{"compound": "amorphous Ta42Ti27Zr21Hf10 oxide", "method": "r²SCAN+rVV10", "remark": "a learned potential made the glass", "isochoric specific heat capacity from harmonic phonons at 100 K [kJ/(kg K)]": 0.147, "isochoric specific heat capacity from harmonic phonons at 150 K [kJ/(kg K)]": 0.224, "isochoric specific heat capacity from harmonic phonons at 200 K [kJ/(kg K)]": 0.285, "isochoric specific heat capacity from harmonic phonons at 250 K [kJ/(kg K)]": 0.331, "isochoric specific heat capacity from harmonic phonons at 300 K [kJ/(kg K)]": 0.366, "isochoric specific heat capacity from harmonic phonons at 400 K [kJ/(kg K)]": 0.411}
{"compound": "melt-quenched amorphous Al2O3/Y2O3/B2O3-doped SiO2 (7.9 mol% Al2O3, 7.9 mol% Y2O3 and 5.5 mol% B2O3)", "method": "r²SCAN+rVV10", "remark": "a learned potential made the glass", "isochoric specific heat capacity from harmonic phonons at 100 K [kJ/(kg K)]": 0.254, "isochoric specific heat capacity from harmonic phonons at 150 K [kJ/(kg K)]": 0.391, "isochoric specific heat capacity from harmonic phonons at 200 K [kJ/(kg K)]": 0.505, "isochoric specific heat capacity from harmonic phonons at 250 K [kJ/(kg K)]": 0.600, "isochoric specific heat capacity from harmonic phonons at 300 K [kJ/(kg K)]": 0.678, "isochoric specific heat capacity from harmonic phonons at 400 K [kJ/(kg K)]": 0.798}
{"compound": "melt-quenched amorphous In2O3-HfO2-Ga2O3-ZnO (25.9 mol% In2O3, 25.2 mol% ZnO and 14 mol% Ga2O3, balance HfO2)", "method": "r²SCAN+rVV10", "remark": "a learned potential made the glass", "isochoric specific heat capacity from harmonic phonons at 500 K [kJ/(kg K)]": 0.416, "isochoric specific heat capacity from harmonic phonons at 600 K [kJ/(kg K)]": 0.428}
{"compound": "amorphous In53Ge28Ga19 oxide", "method": "r²SCAN+rVV10", "remark": "a learned potential made the glass", "isochoric specific heat capacity from harmonic phonons at 500 K [kJ/(kg K)]": 0.486, "isochoric specific heat capacity from harmonic phonons at 600 K [kJ/(kg K)]": 0.502}